Computed values

With r2SCAN on r2SCAN+rVV10 geometries, we obtain for a surface Ti atom (bonded to 5 O, and to Si of the adsorbate; 1.2 Å below the adsorbate-free surface's top heavy atom) beside the adsorbed product of the step Si2Cl6 → SiCl3* + SiCl3* (SiCl3 = trichlorosilyl) on pristine (110) facet of rutile-type TiO2 (0.87 nm⁻² coverage) (remark: the product may have lower forms) a Bader atomic charge q(Ti) in the electronic ground state of 2.18 e and a Bader charge on Ti in the core-hole state, including the charge of the hole of 1.90 e.